DFT-HSE06 predicts that CaMgAu2 (space group P4/mmm) (+3.6% shear strain between [100] and [001]) has a lowest zone-centre optic mode frequency (negative when imaginary) of 57.83 cm⁻¹.
GAM gives Sc2Se3 (space group C2/m) (remark: doubtful) a CBM effective mass of 0.98 m0.